DFT results

When N substituting for O (site 3 of 3) in Y2ZrO5 [C2/c] (1 in 20) is calculated with MACE-MPA-0 (machine-learned potential), the substitution energy is 4.72 eV. We ran r2SCAN+rVV10 on palladium replacing indium in phi-AgIn₂ (site fraction 1/16) and found that its density of electronic states g(E) within roughly 0.4 eV on either side of the Fermi level is 0.369 states/eV per atom. When the (110) surface of In2GeTe [I-42d] (9.0 Å film) is calculated with GGA-PBEsol, the ionisation energy is 4.62 eV. When Au substituting for Pd in MgPd2Ag [P4/mmm] (1 in 16) is calculated with r2SCAN+rVV10 (remark: doubtful: it includes the strain energy of another functional's geometry), the substitution energy is -0.12 eV. We ran GGA-PBEsol on BaCaAg₂Zn₂(112̄0) [P3̄m1, No. 164] (film 9.3 angstroms in thickness) and found that its work function φ is 3.15 eV. When arsenic replacing germanium in Mn₄Fe₂GeSi [P4̄m2, No. 115] (site fraction 1/4) is calculated with GGA-PBEsol (remark: doubtful), the density of electronic states g(E) within roughly 0.4 eV on either side of the Fermi level is 0.602 states/eV per atom, the degree of spin polarisation around EF is 64.09 %, the net magnetic moment of the simulation cell (spin only) is 17.08 μ_B and the maximum site-projected spin moment is 2.371 μ_B. When Al2GaB3N6 [P31m] is calculated with LAK, the orientationally averaged effective hole mass (harmonic average) is 0.805 mₑ and the alloy formation enthalpy from the P3m1 parent compounds AlBN₂ and GaBN₂ is -0.504 meV per atom. When manganese replacing vanadium in VRh [P4/mmm, No. 123] (site fraction 1/16) is calculated with r²SCAN, the lattice parameter along the a axis is 2.711 Å, the lattice constant c is 3.629 Å, the average nearest-neighbor distance at the 12-coordinate dopant site is 2.598 Å and the change in cell volume per atom is -0.459 %. When the (100) surface of BeHgZnS3 [Imm2] (7.4 Å film) is calculated with r2SCAN+SOC, the calculated electronic band gap is 1.70 eV. When indium replacing germanium (site 4 of 5) in SnGe₉ [Cm, No. 8] (site fraction 1/27) is calculated with HSE, the density of electronic states g(E) within roughly 0.4 eV on either side of the Fermi level is 0.121 states/eV per atom. We ran HSE on YScRhPt [P4mm] (remark: doubtful: it includes the strain energy of another functional's geometry) and found that its formation enthalpy is -1.21 eV atom⁻¹. We ran r²SCAN on Ti2TaAlIr4Co8 [Fmm2] and found that its density of electronic states g(E) within roughly 0.4 eV on either side of the Fermi level is 0.806 states/eV per atom, its degree of spin polarisation around EF is -54.24 % and its maximum site-projected spin moment is 1.546 μ_B.